Computed values

α-cristobalite SiO₂(101) with 4.9 Q³ silanols/nm², surface O atom (bonded to Si, and to Ta of the adsorbate; level with the adsorbate-free surface's top heavy atom) beside reacted Ta(NMe2)5 (turned into C10H31N5Ta (with H from the slab, on O)), coverage 0.61 per nm² | PBEsol ΔSCF on r2SCAN+rVV10 geometries (remark: its lab check passed, but had no case like this; other products may be lower) | O 1s core-level binding energy (CLBE, from the surface's pre-adsorption vacuum level, aligned to one measured peak) 536.34 eV | ΔE_B(O 1s) relative to the substrate line -1.60 eV
hydroxylated (0001) surface of α-Al₂O₃ with a bridging OH density of 15.3 nm⁻², surface O atom (bonded to H and Al, and to Al of the adsorbate; donating an H bond to O; 0.2 Å above the adsorbate-free surface's top heavy atom) beside the adsorbed product of the step O-AlEt2* + H2O → O-AlEt(OH)* + C2H6 (earlier: AlEt3 monomer binds at O-H and loses Et as C2H6), coverage 0.73 per nm² | r2SCAN ΔSCF on r2SCAN+rVV10 geometries (remark: its lab check passed, but had no case like this; the product may have lower forms) | O 1s core-level binding energy (CLBE, from the surface's pre-adsorption vacuum level, aligned to one measured peak) 536.23 eV | ΔE_B(O 1s) relative to the substrate line 1.99 eV | O 1s CLS in the initial-state approximation, relative to the substrate peak 1.44 eV | core-hole screening contribution to the O 1s BE shift relative to the substrate signal 0.55 eV
amorphous HfO2 with 6.7 OH per nm², surface O atom (bonded to 2 H and Hf; donating an H bond to O; 1.1 Å below the adsorbate-free surface's top heavy atom) beside intact adsorbed TaCl5, coverage 0.84 per nm² | PBEsol ΔSCF on r2SCAN+rVV10 geometries (remark: its lab check passed, but had no case like this; one small patch, and a learned potential made the glass; a bond of the surface opens) | O 1s core-level binding energy (CLBE, from the surface's pre-adsorption vacuum level, aligned to one measured peak) 537.95 eV | ΔE_B(O 1s) relative to the substrate line 3.44 eV
hydroxylated m-ZrO₂(1̄11) slab with 4.5 bridge-bonded OH per nm² of surface, surface O atom (bonded to 3 Zr, and to Zr of the adsorbate; 1.0 Å below the adsorbate-free surface's top heavy atom) beside the adsorbed product of the step O-Zr(NEtMe)3* + H2O → O-Zr(NEtMe)2(OH)* + HNEtMe (earlier: Zr(NEtMe)4 binds at O-H and loses NEtMe as HNEtMe), coverage 0.75 per nm² | r2SCAN ΔSCF on r2SCAN+rVV10 geometries (remark: its lab check passed, but had no case like this; the product may have lower forms) | O 1s core-level binding energy (CLBE, from the surface's pre-adsorption vacuum level, aligned to one measured peak) 534.56 eV | ΔE_B(O 1s) relative to the substrate line -0.10 eV | O 1s CLS in the initial-state approximation, relative to the substrate peak -0.08 eV | core-hole screening contribution to the O 1s BE shift relative to the substrate signal -0.02 eV